bare Ru(0001) versus amorphous SiO2 with 4.1 OH per nm², initial uptake of pentakis(dimethylamido)tantalum after the inhibitor bis(dimethylamino)dimethylsilane (100 Pa; a full layer wherever it stays), precursor at 10 Pa | transition-state theory on optB88-vdW//r2SCAN+rVV10 (no better than guessing on published processes) (remark: r2SCAN+rVV10 missed its lab check on sticking probabilities; first steps on ideal surfaces, not a film's selectivity; one patch of a glass that a learned potential made; the slab has a lower form; this approach missed its lab check on selectivity; uptake on Ru(0001) may be too high; uptake on SiO2 may be too high) | log10 of the uptake rate on Ru(0001) over that on SiO2 (150 °C): -4.1 | log10 of the uptake rate on Ru(0001) over that on SiO2 (250 °C): -3.4 | log10 of the uptake rate on Ru(0001) over that on SiO2 (350 °C): -2.9